Li₆VBr₂Cl₆ (Fm3̄m)
functional: PET-OMat-S (machine-learned potential)
formation energy: -1.75 eV per atom